First-principles data

compound; space group; theory; remark; E_mix (ref. MoRh2Cu and MoCo2Cu, both I4/mmm) [meV per atom]
MoCoRhCu; I-4m2; LDA; doubtful: it includes the strain energy of another functional's geometry; 20.65